Q: What does r²SCAN give for an O atom (bonded to 1 In and 2 Ga; 3.18 Å from the defect) at interstitial H (charge +1; as a hydroxyl; nearest metals Zn at 2.3 Å, Ga at 2.5 Å, In at 2.6 Å, Zn at 2.8 Å and In at 2.9 Å) in InGaZnO4 (amorphous, low density, 5.53 g/cm³) (remark: such values missed their lab check; a learned potential made the glass)?
A: The ¹⁷O quadrupolar coupling constant C_Q is 5.69 MHz and the EFG asymmetry parameter η is 0.44.